Calculations on Sr2InNbO6 (P21/c, No. 14) with r²SCAN yield a density of 5.92 g/cm³, an energy above competing phases of -33 meV/atom and a cohesive energy of 5.85 eV/atom.
Calculations on Ba2Sr2Bi2O9 (P-3m1, No. 164) with r²SCAN yield an electronic permittivity by r2SCAN of 4.59.
With r²SCAN, we obtain for LaAuO3 (Pbcm, No. 57) a magnetic moment of 0.00 μB per atom.
Calculations on Fe3Co3Si2 (P-4m2, No. 115) with r2SCAN+rVV10 yield a formation energy of -0.40 eV per atom.
Calculations on BaPbCu4O6 (C2221, No. 20) with r²SCAN yield a magnetic moment of 0.00 μB per atom.
Calculations on Sr4MnFeN4 (Cm) with r²SCAN yield a volume of 18.2 Å³ per atom.
Calculations on TmIrPt (Imma, No. 74) with PBE yield a volume of 18.2 Å³ per atom.
With r²SCAN, we obtain for LaZn (Cmcm, No. 63) a magnetic moment of 0.13 μB per atom.
With r²SCAN, we obtain for BaSrRu2O6 (I4/mmm, No. 139) a volume of 12.6 Å³ per atom.
Calculations on Ta4As3Te (P-6m2, No. 187) with r²SCAN yield a shear modulus of 100 GPa and a Young's modulus of 250 GPa.
Calculations on ordered K0.5Na0.5Cl (R-3m, No. 166) with r2SCAN with spin-orbit coupling yield a band gap with spin-orbit coupling in r2SCAN of 5.85 eV.
Calculations on NaLi2AlH6 (P-3, No. 147) with PBEsol yield a formation energy of -0.26 eV per atom.
With r2SCAN+U, we obtain for BaFe(SO4)2 (C2/m, No. 12) a formation energy of -2.08 eV per atom.
With r2SCAN+rVV10, we obtain for NaPbBiTe3 (Cm, No. 8) an energy above competing phases of 18 meV/atom.
With r²SCAN, we obtain for TaW3Si8 (P4/mmm) a bulk modulus of 223 GPa.
With PBE, we obtain for LiYPtGe (F-43m, No. 216) a calculated least direct gap of 0.59 eV.
With r²SCAN, we obtain for Be2NH (R-3m, No. 166) a volume of 7.0 Å³ per atom.
With r²SCAN, we obtain for Ba2HfTiO6 (Fm-3m) a formation energy of -3.54 eV per atom.
Calculations on Os3Ga2Ge3 (P-4n2, No. 118) with HSE06 yield a calculated least direct gap of 1.54 eV.
Calculations on Li3MnCu2 (Pmmn, No. 59) with r²SCAN yield a volume of 14.7 Å³ per atom.
Calculations on Cr2SbO6 (P42/mnm, No. 136) with r2SCAN+U yield a magnetic moment of 0.56 μB per atom.
Calculations on RbAs2F7 (C2/m, No. 12) with r²SCAN yield a calculated least direct gap of 5.38 eV.
With PBE, we obtain for NaCl-type stannous telluride a magnetic moment of 0.00 μB per atom.
Calculations on Na4LiCoS4 (I222, No. 23) with r²SCAN yield a largest atomic moment of 2.54 μB, a magnetisation of 0.00 T and a lead of parallel spins over the best other order of -16 meV per magnetic atom.
Calculations on YFe6Ge6 (P6/mmm) with r²SCAN yield a calculated band gap of 0.00 eV.
With PBE, we obtain for Na2S2O6 (disodium dithionate) (Pnnm, No. 58) a density of 2.31 g/cm³, an energy above competing phases of 21 meV/atom and a cohesive energy of 4.27 eV/atom.
Calculations on RbF (rubidium fluoride) (P63/mmc, No. 194) with r²SCAN yield a magnetic moment of 0.00 μB per atom.
Calculations on C2H2Cl2 (P21/c) with rev-vdW-DF2 yield a magnetic moment of 0.00 μB per atom.
With r²SCAN, we obtain for KCrI3 (Pnma) a volume of 36.3 Å³ per atom.
With r²SCAN, we obtain for Sr3OsN3 (P63/m) a largest atomic moment of 0.55 μB, a magnetisation of 0.00 T and a lead of parallel spins over the best other order of -36 meV per magnetic atom.
Calculations on ordered Mg0.625Hg0.375 (P63/mcm, No. 193) with r²SCAN yield a density of 6.97 g/cm³, an energy above competing phases of -3 meV/atom, a cohesive energy of 1.47 eV/atom and a states at Fermi level of 0.26 per eV per atom.
With r²SCAN, we obtain for KIrF6 (P42/m) a spin polarisation of a current along its best direction of 0.0 %, a largest altermagnetic splitting of 0.00 eV, a mean altermagnetic splitting of 0.000 eV and a lead of the best altermagnetic order over the best other of -2.4 meV per magnetic atom.